DFT results

harmonic transition-state theory on rev-vdW-DF2 predicts that the reaction Si3H8* → SiH3SiH2* + SiH3* on Si-terminated NbSi2(10-12) precovered with 3.9 N(CH3)2 per nm² (1.53 nm² cell) (remark: this method missed its lab check on clean surfaces' barriers; the surface itself rearranges; the layer rearranges into a higher form than its reference, and a lower one may exist; an adsorbed state may be short-lived; only an estimate, as no saddle converged) has a log10 of the reverse rate constant in s⁻¹ at 300 °C, per site at unit coverages of -1.8.
harmonic transition-state theory on RPBE//rev-vdW-DF2 gives the reaction CH3CH2OH* → CH3CHOH* + H* on Ru(0001) precovered with 9.8 CO per nm² (1.02 nm² cell) (remark: includes a transfer of charge that depends on the cell, and is probably overstated; the barrier may be too high, as the path starts above the reactants' lowest state) a log10 of the reverse rate constant in s⁻¹ at 300 °C, per site at unit coverages of -4.3.
harmonic transition-state theory on optB88-vdW//rev-vdW-DF2 gives the reaction Ni(tmeda)Cl* + Al(C2H5)3Cl* → Ni(tmeda)(C2H5)Cl* + Al(C2H5)2Cl* on Al-terminated NiAl(100) (tmeda: tetramethylethylenediamine) (remark: the same calculation in rev-vdW-DF2 missed its lab check on barriers; a bond is so stretched that an adsorbate may be little more than its pieces; a pose with a barely broken bond is lower; close to its periodic image, so may depend on the cell's size; a much lower path may exist; only an estimate, as no saddle converged; further bonds break past the saddle) a log10 of the reverse rate constant in s⁻¹ at 300 °C, per site at unit coverages of 1.5.
harmonic transition-state theory on RPBE//rev-vdW-DF2 gives the reaction CHC* → CH* + C* on Al/Cu-terminated θ-CuAl2(101) (remark: the surface itself rearranges; the saddle has no imaginary mode on a rigid slab) a log10 of the reverse rate constant in s⁻¹ at 300 °C, per site at unit coverages of 6.8.
harmonic transition-state theory on rev-vdW-DF2 predicts that the elementary step CHCHCCHCH* + O* → CHCHCCHC* + OH* on Ir(100) (remark: this method missed its lab check on barriers) has a log10 of the reverse rate constant in s⁻¹ at 300 °C, per site at unit coverages of 11.7.
harmonic transition-state theory on RPBE//rev-vdW-DF2 predicts that the reaction Si3H8* → SiH3SiH2* + SiH3* on Ni/Si-terminated NiSi(111) precovered with 0.6 iPr-dad per nm² (1.54 nm² cell, iPr-dad: 1,4-diisopropyl-1,4-diazabutadiene) (remark: a lower path, on which other bonds change too, may exist) has a log10 of the reverse rate constant in s⁻¹ at 300 °C, per site at unit coverages of -8.1 and a decadic logarithm of the reactive sticking coefficient at 300 °C in the absence of blocking by the layer of -15.9.
harmonic transition-state theory on r²SCAN+rVV10//rev-vdW-DF2 predicts that the reaction Al(CH3CH(CH2)CH3)3* → Al(CH3CH(CH2)CH3)2* + CH3CH(CH2)CH3* on Al/Cu-terminated η2-CuAl(001) (axes b < c < a) (remark: the same calculation in rev-vdW-DF2 missed its lab check on barriers) has a log10 of the reverse rate constant in s⁻¹ at 300 °C, per site at unit coverages of 6.0 and a log10 of the reaction probability per gas-surface collision at 300 °C of 0.0.
harmonic transition-state theory on rev-vdW-DF2 predicts that the reaction SiHCH2CHCH2* → CH2CHCH2* + SiH* on Co/Si-terminated CoSi2(110) (remark: this method missed its lab check on barriers) has a log10 of the reverse rate constant in s⁻¹ at 300 °C, per site at unit coverages of 4.0.
harmonic transition-state theory on optB88-vdW//rev-vdW-DF2 gives the reaction Si3H8* + Cl* → SiH3SiH2SiH2* + HCl* on Si-terminated PtSi(011) (axes b < a < c) precovered with 6.3 Cl per nm² (1.58 nm² surface supercell) (remark: the same calculation in rev-vdW-DF2 missed its lab check on clean surfaces' barriers) a log10 of the reverse rate constant in s⁻¹ at 300 °C, per site at unit coverages of 0.6.
harmonic transition-state theory on RPBE//rev-vdW-DF2 gives the elementary step Rh(CF3C(O)CC(CF3)O)(ads) → Rh(ads) + CF3C(O)CC(CF3)O(ads) on the Rh(100) surface a log10 of the reverse rate constant in s⁻¹ at 300 °C, per site at unit coverages of 4.3.
harmonic transition-state theory on RPBE//rev-vdW-DF2 predicts that the elementary step SiH2I2* → SiHI2* + H* on tetragonal MoSi2(112) (Si termination) with N(CH3)2 pre-adsorbed at 4.0 per nm² (1.24 nm² surface supercell) (remark: the surface itself rearranges) has a log10 of the reverse rate constant in s⁻¹ at 300 °C, per site at unit coverages of 5.4.
harmonic transition-state theory on RPBE//rev-vdW-DF2 gives cleavage of EtCp from Al(N(CH3)2)2(EtCp)*, giving adsorbed Al(N(CH3)2)2* and EtCp*, on Al/Ru-terminated RuAl(110) a log10 of the reverse rate constant in s⁻¹ at 300 °C, per site at unit coverages of 4.4 and a log10 of the reaction probability per gas-surface collision at 300 °C of -5.3.
harmonic transition-state theory on r²SCAN+rVV10//rev-vdW-DF2 gives the bimolecular surface reaction of Al(CH3)3 and MoO2I2 adsorbates to Al(CH3)3I and MoO2I adsorbates on the (111) face of molybdenum (remark: the same calculation in rev-vdW-DF2 missed its lab check on barriers; a pose with a barely broken bond is lower; the barrier may be far too high, as the path may not begin at the reactant's lowest pose; only an estimate, as no saddle converged; further bonds break past the saddle) a log10 of the reverse rate constant in s⁻¹ at 300 °C, per site at unit coverages of 0.7.
harmonic transition-state theory on RPBE//rev-vdW-DF2 gives the splitting of adsorbed SiH2I2 into adsorbed SiH2I and one iodine adatom on Si-terminated Mo3Si(110) with silicon predeposited at an areal density of 8.9 atoms/nm² (1.35 nm² surface supercell) (remark: DFT didn't follow the whole path) a log10 of the reverse rate constant in s⁻¹ at 300 °C, per site at unit coverages of -0.1 and a log10 of the reaction probability per gas-surface collision at 300 °C of -12.9.
harmonic transition-state theory on RPBE//rev-vdW-DF2 predicts that bond scission in Mo(PF3)6* to give Mo(PF3)5* and PF3* on a β-Mo2N(001) slab terminated by Mo and N atoms (remark: a lower path, on which other bonds change too, may exist; only an estimate, as no saddle converged; further bonds break past the saddle) has a log10 of the reverse rate constant in s⁻¹ at 300 °C, per site at unit coverages of -8.9 and a log10 of the reaction probability per gas-surface collision at 300 °C of -26.8.
harmonic transition-state theory on rev-vdW-DF2 gives scission of surface-bound Co(CO)2(NO) into surface-bound Co(CO)2 and NO on the Al/Co termination of CoAl(110) (remark: this method missed its lab check on barriers; a ligand is bound by another atom than usual) a log10 of the reverse rate constant in s⁻¹ at 300 °C, per site at unit coverages of 4.2.